Computed values

We ran HSE06 on Y<sub>2</sub>Sc<sub>3</sub>InN<sub>6</sub> (space group No. 5) and found that its calculated widest gap in the density of states around E<sub>F</sub> is 1.785 eV and its calculated HOMO-LUMO energy gap ΔE<sub>HL</sub> is 1.785 eV.